Computed values

Crystal	Space group	System	Functional	Result
Mo1 N5 Ta2 W2	P3m1	+1.6% uniaxial strain along [0001]	HSE06	volume 10.3 Å³ per atom
AgNaSn2Cl6	R3	-	HSE06	calculated lowest direct band-gap energy E_dir 4.458 eV
In6 O12 W1	R-3	+3% biaxial strain in the (0001) plane	r²SCAN	static dielectric constant ε0 66.4
Au4Si	I-42m	-3% uniaxial strain along [110]	PBEsol	N(E) within ~0.2 eV of EF 0.125 states/eV per atom; strain energy 2.226 meV per atom; uniaxial stress (+ tensile, − compressive) -1.684 GPa